Computed values

[hybrid DFT (HSE06)] copper molybdenum oxide (Cu3Mo2O9) in P-1, no. 2, selenium-on-copper substitution (site 1 of 3), 1-in-6 replacement: calculated largest Eg near the Fermi energy = 0.837 eV, calculated energy gap between occupied and unoccupied states = 0.667 eV, total spin magnetic moment of the cell = 3 μ_B, largest single-site spin moment (m_max) = 0.739 μ_B
[hybrid DFT (HSE06)] Cs3MnH5 in I4/mcm: calculated largest Eg near the Fermi energy = 3.286 eV, calculated energy gap between occupied and unoccupied states = 3.286 eV, largest single-site spin moment (m_max) = 3.789 μ_B
[OFR2] barium vanadium oxide (Ba2V3O9) in P21, no. 4, lanthanum-on-barium substitution (10-fold site), 1-in-4 replacement: calculated largest Eg near the Fermi energy = 1.777 eV
[DD-r²SCANH] normal spinel magnesium aluminate: calculated largest Eg near the Fermi energy = 9.315 eV, calculated energy gap between occupied and unoccupied states = 9.315 eV